[rev-vdW-DF2 on r²SCAN+rVV10 geometries] Ga adatom on free-standing 1H-MoS₂ monolayer with a Mo monovacancy (remark: the same calculation in r2SCAN+rVV10 missed its lab check): binding energy (at its deepest site, against the free atom, positive if bound) = 4.90 eV, energy relative to an adatom on the pristine sheet (at its deepest site) = -3.59 eV
[B2GP-PLYP-D3(BJ)//ωB97X-D3(BJ)] the gas-phase dissociative electron attachment e⁻ + CoCp(CO)2 → CoCp(CO)⁻ + CO (remark: not checked against measurements; the double hybrid and the other functionals disagree): thermochemical threshold energy at 0 K = 2.22 eV
[DFT-PBEsol] Ru (space group P6₃/mmc, no. 194), random distribution of interstitial nitrogen, 12.0 defects per 100 lattice sites: density of states at the Fermi level = 0.88 states/(eV atom)
[CCSD(T)//PBE0-D3(BJ)] gas-phase reaction Zr(NHiPr)(NMe2)3 → ZrH(NMe2)3 + HN=CMe2 (remark: not checked against measurements): reaction enthalpy at 298 K = 173.2 kJ/mol
[r²SCAN-D4//PBE0-D3(BJ)] gas-phase reaction VF → V + F (remark: a ground state's spin is unsure): bond dissociation enthalpy at 298 K = 604.3 kJ/mol
[ωB97M-V without VV10//ωB97X-D3(BJ)] gaseous Ru(EtCp)2, name: bis(ethylcyclopentadienyl)ruthenium: dipole moment = 0.47 D, mean static electronic polarizability = 26.4 Å³
[ωB97M-V//r²SCAN+rVV10] CF₂ adsorbate on the (110) face of fluorinated rutile TiO₂, 5.2 terminal F/nm² and 5.2 bridging F/nm², molecular adsorption, coverage 0.87 nm⁻² (remark: not checked against measurements; depends on the slab's thickness; the surface is metastable, as it has a lower form; at best metastable, as a reacted form is lower in r2SCAN+rVV10): adsorption energy (negative if bound) = -0.09 eV
[r²SCAN-D4//ωB97X-D3(BJ)] gas-phase dissociative electron attachment e⁻ + SiMe(OMe) → SiMe⁻ + OCH3 (remark: not checked against measurements): thermochemical threshold energy at 0 K = 3.46 eV
[ωB97X-D3(BJ)] gaseous MoCl5(NH2)⁺, doublet, rearranged, cation of: amidopentachloromolybdenum: shortest Mo-Cl distance = 2.185 Å, Mo-N distance = 1.849 Å
[r²SCAN+rVV10] InGaZnO₄ (amorphous), one He atom, at rest in the lowest-energy site of one cell, centered 2.27 Å from the nearest atom of the pristine glass, shortest contact He–Ga 2.31 Å (remark: a learned potential made the glass): Bader charge of He = -0.03 e, largest displacement of an atom of the glass = 0.08 Å, strain energy of the glass = 0.02 eV
[DFT-r2SCAN] GaAs (space group F4̄3m, no. 216), ordered alloy formed by replacing 1 out of every 4 As atoms with P, neutral Ga₄As₃P supercell, space group P4̄3m, uniaxial tension along [111], all other stress components relaxed: volume change (at 15% tensile strain) = 11.8 %, volume change (at 17.5% tensile strain) = 14.4 %
[PBE0-D3(BJ)//ωB97X-D3(BJ)] gas-phase dissociative ionization e⁻ + GeMe(NH2)3 → Ge(NH2)3 + CH3⁺ + 2 e⁻ (remark: not checked against measurements): thermochemical threshold energy at 0 K = 13.20 eV
[CCSD(T)//ωB97X-D3(BJ)] gaseous ReO(NH2), name: amidooxorhenium (remark: not checked against measurements): vertical ionization energy = 7.92 eV, adiabatic ionization energy = 7.93 eV, vertical electron affinity = 1.22 eV
[r²SCAN with semicore states] indium zinc oxide (amorphous, 1 In per 1 Zn), O atom (bonded to 2 In and 2 Zn at 1.91 to 2.12 Å), pristine, quenched model 1 (remark: such values missed their lab check; a learned potential made the glass): quadrupole coupling C_Q of ¹⁷O = -1.53 MHz
[r²SCAN+rVV10] wurtzite-structure ZnO with 50% of its cation sites occupied by Be, stress-free, one Zn₂₄Be₂₄O₄₈ SQS, homogeneous ferroelectric reversal along the path through the layered-hexagonal nonpolar reference: volume per cation site (at the transition state) = 18.92 Å³, c/a ratio (at the transition state) = 1.582, calculated band gap (at the transition state) = 2.94 eV
[r²SCAN+rVV10] a (110) superlattice of perovskite SrTiO3 and BaZrO3, 2 and 2 cation planes in turn, stress-free, space group P2, pseudocubic axes a ≤ b (remark: not checked against measurements; its symmetry isn't settled; omits the quantum motion that keeps real SrTiO3 non-polar): mean polar displacement of Ti along a = 0.000 Å, mean polar displacement of Ti along b = 0.000 Å, mean polar displacement of Ti along c = 0.192 Å